With HSE06, we obtain for Mg3ZnO4 [P-6m2] (+2% uniaxial strain along [11-20]) a calculated smallest direct gap of 4.479 eV.